Formula, Symmetry, Case, Method, Remark, Result
Ba₂HgSb₂, Cmc2₁, "neutral antimony monovacancy (V(Sb)) (6-fold site), 30-atom cell", HSE06, -, theoretical gap between the highest occupied and lowest unoccupied levels 0.000 eV
Cd₃Zn₄S₃Te₄, R3m, "bismuth on the sulfur site (Bi(S)) (site 2 of 3), 1 in 9", CAM-B3LYP, -, theoretical gap between the highest occupied and lowest unoccupied levels 0.000 eV
TaFe₂Al, P4/mmm, "zinc on the aluminum site (Zn(Al)), 1 in 8", r²SCAN+rVV10, -, theoretical gap between the highest occupied and lowest unoccupied levels 0.000 eV
ordered Hg₀.₈Zn₀.₂Se, I-4m2, "cadmium on the zinc site (Cd(Zn)), 1 in 5", r2SCAN, -, theoretical gap between the highest occupied and lowest unoccupied levels 0.000 eV
Pb₂Sn₂S₃Se, R-3m, -, r²SCAN+rVV10, -, theoretical gap between the highest occupied and lowest unoccupied levels 0.000 eV
In₇P₂Sb₅, Cm, "cadmium on the indium site (Cd(In)) (site 4 of 7), 1 in 21", HSE06, doubtful: the cell isn't fully relaxed, theoretical gap between the highest occupied and lowest unoccupied levels 0.000 eV
SnGe8Si3, P1, "Al substituting for Ge (site 6 of 8), 1 in 16", PBEsol, -, theoretical gap between the highest occupied and lowest unoccupied levels 0.000 eV
Sn₅Ge₃Si₄, P3m1, -, LDA, -, theoretical gap between the highest occupied and lowest unoccupied levels 0.000 eV
monoclinic InVO4, C2/m, "Hg substituting for In (site 1 of 2), 1 in 4", HSE06, "doubtful: the k-mesh, or the interpolation on it, may be too coarse", theoretical gap between the highest occupied and lowest unoccupied levels 0.000 eV
ZrVO4, C2/m, "neutral O vacancy (site 1 of 4), 36-atom cell", r²SCAN+rVV10, -, theoretical gap between the highest occupied and lowest unoccupied levels 0.410 eV
CuHg₂GaTe₄, I-4, "neutral tellurium on the mercury site (Te(Hg)) (site 1 of 2), 32-atom cell", r2SCAN, -, theoretical gap between the highest occupied and lowest unoccupied levels 0.167 eV
chalcopyrite MgSiP₂, -, "niobium on the silicon site (Nb(Si)), 1 in 10", HSE06, -, theoretical gap between the highest occupied and lowest unoccupied levels 1.390 eV; total magnetization of the cell 1 Bohr magnetons; maximum site-projected spin moment 0.688 Bohr magnetons
Bi2InSb3Te9, P3m1, "Ge substituting for Bi (site 1 of 2), 1 in 6", LDA, -, theoretical gap between the highest occupied and lowest unoccupied levels 0.000 eV
GaAl₅N₄P₂, P3m1, "neutral aluminum monovacancy (V(Al)) (site 1 of 5), 36-atom cell", r2SCAN, "doubtful: the moment doesn't fit the electron count, so bands are partly filled on this k-mesh", theoretical gap between the highest occupied and lowest unoccupied levels 0.000 eV
NiSeO3, Pnma, "neutral Se vacancy, 40-atom cell", r2SCAN, not the ground state, theoretical gap between the highest occupied and lowest unoccupied levels 0.111 eV
Sn₄GeS₄Se₆, P1, "gallium on the tin site (Ga(Sn)) (site 4 of 4), 1 in 8", r²SCAN+D3(BJ), -, theoretical gap between the highest occupied and lowest unoccupied levels 0.000 eV
InGaS3, P61, "Nb substituting for In, 1 in 6", PBEsol, -, theoretical gap between the highest occupied and lowest unoccupied levels 0.251 eV
beta-H₃Fe₂O₃Cl, -, "copper on the iron site (Cu(Fe)) (4-fold site), 1 in 8", HISS, -, theoretical gap between the highest occupied and lowest unoccupied levels 2.359 eV; total magnetization of the cell 29 Bohr magnetons; maximum site-projected spin moment 3.619 Bohr magnetons
InGa₃TeSe₃, P3m1, "neutral indium on the tellurium site (In(Te)), 32-atom cell", DD-RSH-CAM, "doubtful: the moment doesn't fit the electron count, so bands are partly filled on this k-mesh", theoretical gap between the highest occupied and lowest unoccupied levels 0.000 eV; total magnetization of the cell 0.500 Bohr magnetons; maximum site-projected spin moment 0.127 Bohr magnetons
CsRbCdHgSb2, P3m1, "neutral Rb vacancy, 24-atom cell", HSE06, -, theoretical gap between the highest occupied and lowest unoccupied levels 0.000 eV
Li₂Mg₂BiAs, P-4m2, "tin on the bismuth site (Sn(Bi)), 25% Sn", LDA, -, theoretical gap between the highest occupied and lowest unoccupied levels 0.000 eV
CuSO₃, C2/m, -, HSE06+D3(BJ), -, theoretical gap between the highest occupied and lowest unoccupied levels 2.744 eV; maximum site-projected spin moment 0.728 Bohr magnetons
W₄SiSe₇, P-6m2, close pair, LDA, -, theoretical gap between the highest occupied and lowest unoccupied levels 0.064 eV
Li₃YAs₂, C2/m, -, LDA, -, theoretical gap between the highest occupied and lowest unoccupied levels 0.058 eV
Ge₆SSe₄Te, P3m1, "neutral tellurium monovacancy (V(Te)), 48-atom cell", N12, -, theoretical gap between the highest occupied and lowest unoccupied levels 0.113 eV
MgHgZn2Te4, I-4, "Ga substituting for Hg, 1 in 4", PBEsol, -, theoretical gap between the highest occupied and lowest unoccupied levels 0.000 eV
TaNb₃AsP₃, C2, "selenium on the phosphorus site (Se(P)) (next to 4 Nb and 2 Ta), 8.33% Se", r²SCAN+rVV10, -, theoretical gap between the highest occupied and lowest unoccupied levels 0.000 eV
LiNbO3-type LiUO₃, -, "mercury on the lithium site (Hg(Li)), 1 in 8", vdW-DF2, -, theoretical gap between the highest occupied and lowest unoccupied levels 0.038 eV
Ta₃Al₂C, P4₁32, "beryllium on the aluminum site (Be(Al)), 6.25% Be", HSE06, -, theoretical gap between the highest occupied and lowest unoccupied levels 0.000 eV
BaPt, P6₃/mmc, -, r2SCAN, -, theoretical gap between the highest occupied and lowest unoccupied levels 0.000 eV
CaCr2Se4, P2/m, "Mn substituting for Cr (site 2 of 2), 1 in 8", PBE0, "doubtful: the k-mesh, or the interpolation on it, may be too coarse", theoretical gap between the highest occupied and lowest unoccupied levels 0.575 eV
Ru₃Te₈, R-3, "iodine on the tellurium site (I(Te)) (3-fold site), 1 in 24", HSE06, -, theoretical gap between the highest occupied and lowest unoccupied levels 0.000 eV